We ran r²SCAN+U on Al<sub>2</sub>WO<sub>6</sub> [No. 162] and found that its shear modulus is 186 GPa and its Young's modulus is 453 GPa.

When Ag<sub>22</sub>Cd<sub>17</sub>S<sub>8</sub> [No. 115] is calculated with r²SCAN+rVV10, the formation energy is -0.28 eV per atom.

We ran r²SCAN+rVV10 on La<sub>2</sub>BiS<sub>5</sub> [No. 2] and found that its density is 5.40 g/cm³, its energy above competing phases is 36 meV/atom and its cohesive energy is 5.02 eV/atom.

When HfFeZn2 [P3m1] is calculated with r²SCAN, the density is 10.00 g/cm³, the energy above competing phases is 58 meV/atom, the cohesive energy is 3.66 eV/atom and the states at Fermi level is 0.47 per eV per atom.

When lithium bismuthate (LiBiO<sub>3</sub>) [No. 56] is calculated with G₀W₀@r²SCAN (with r²SCAN's spin-orbit coupling added), the calculated least direct gap by G0W0 with spin-orbit coupling is 1.84 eV and the calculated excess of the least direct gap over the band gap by G0W0 with spin-orbit coupling is 0.03 eV.

We ran r²SCAN+rVV10 on CdAlGeAs<sub>3</sub> [No. 81] and found that its volume is 24.1 Å³ per atom.

We ran r²SCAN+rVV10 on CrNbSe<sub>4</sub> [No. 156] and found that its gain of a spin spiral over the lowest collinear order is 0.0 meV per magnetic atom, its twist of the spin spiral is 0 ° per nm and its angle from collinear of the spiral's nearest spins that turn is 0.00 °.

When SrNi<sub>2</sub>O<sub>4</sub> [No. 11] is calculated with r²SCAN+U, the calculated least direct gap is 0.72 eV.

When SrLaMo [No. 57] is calculated with r²SCAN, the volume is 37.4 Å³ per atom.

When Ba<sub>6</sub>Si [No. 189] is calculated with r²SCAN, the largest atomic moment is 0.10 μB, the magnetisation is 0.00 T and the size of the spin polarisation at Fermi level is 0.00 %.

We ran PET-OMat, harmonic, on a structure that the potential relaxed and DFT didn't on NdPd3H4 [Imm2] and found that its lowest optical phonon at Γ (negative if imaginary) by a learned potential is 40 cm⁻¹, its highest phonon at Γ without the LO shift by a learned potential is 1231 cm⁻¹, its lowest phonon among the waves that double the cell (negative if imaginary) by a learned potential is 17 cm⁻¹, its most imaginary phonon (negative, or 0 if there is none) by a learned potential is 0 cm⁻¹, its top of the phonon spectrum by a learned potential is 1249 cm⁻¹ and its mean phonon frequency by a learned potential is 483 cm⁻¹.

When YFe2Al2C [P4/mmm] is calculated with PBEsol, the shear modulus is 118 GPa and the Young's modulus is 286 GPa.

When GdLuY<sub>2</sub>RuBr<sub>5</sub> [No. 1] is calculated with HSE06, the calculated least direct gap is 0.60 eV.

We ran r²SCAN on VCoB<sub>4</sub> [No. 191] and found that its bulk modulus is 287 GPa.

When SrCa2In2N4 [C2/m] is calculated with r²SCAN, the density is 4.91 g/cm³, the energy above competing phases is 76 meV/atom, the cohesive energy is 3.97 eV/atom and the states at Fermi level is 0.13 per eV per atom.

We ran r²SCAN on V7Sn [Im-3m] and found that its net magnetic moment is 0.00 μB per atom.

When Zn<sub>3</sub>SnSe<sub>5</sub> [No. 51] is calculated with r²SCAN+rVV10, the formation energy is -0.58 eV per atom.

We ran r²SCAN on Pd<sub>2</sub>GaAs [No. 31] and found that its net magnetic moment is 0.00 μB per atom.

We ran r²SCAN on TiTaC<sub>2</sub> [No. 166] and found that its density is 9.86 g/cm³, its energy above competing phases is 10 meV/atom, its cohesive energy is 7.86 eV/atom and its states at Fermi level is 0.28 per eV per atom.

We ran r²SCAN on the (10-2) surface of α-LiAlH4 [P21/c] and found that its ionization potential is 6.89 eV.

We ran r²SCAN+U on YCoMnO<sub>5</sub> [No. 55] and found that its density is 5.47 g/cm³ and its energy above competing phases is 77 meV/atom.

We ran r²SCAN+U on F7KTi2 [I4/mmm, No. 139] and found that its net magnetic moment is 0.00 μB per atom.

We ran r²SCAN on Ca<sub>3</sub>Y<sub>2</sub>Sb<sub>4</sub> [No. 139] and found that its volume is 34.2 Å³ per atom.

We ran r²SCAN on NiAl<sub>3</sub>Ge [No. 160] and found that its volume is 16.5 Å³ per atom.

When PbSi<sub>6</sub> [No. 65] is calculated with r²SCAN, the density is 4.07 g/cm³, the energy above competing phases is 25 meV/atom, the cohesive energy is 4.38 eV/atom and the states at Fermi level is 0.09 per eV per atom.

We ran r²SCAN on MgMoCo [No. 40] and found that its density is 6.12 g/cm³, its energy above competing phases is 80 meV/atom, its cohesive energy is 3.94 eV/atom and its states at Fermi level is 0.63 per eV per atom.

When MnCoAsF [Pmmn] is calculated with r²SCAN+rVV10, the formation energy is -1.06 eV per atom.

When IrV<sub>2</sub>O<sub>7</sub> [No. 62] is calculated with r²SCAN+rVV10, the formation energy is -2.03 eV per atom.

When Na12Co4O(CO3)8Cl3 [P-1] is calculated with r²SCAN+U, the calculated band gap is 1.47 eV.

When Ac<sub>2</sub>MgTiO<sub>6</sub> [No. 148] is calculated with r²SCAN, the formation energy is -3.57 eV per atom.

We ran r²SCAN on In<sub>2</sub>WO<sub>6</sub> [No. 15] (nonmagnetic calculation) and found that its calculated band gap is 2.85 eV.

When Rb<sub>2</sub>SbCl<sub>6</sub> [No. 123] is calculated with HSEsol, the formation energy is -1.45 eV per atom.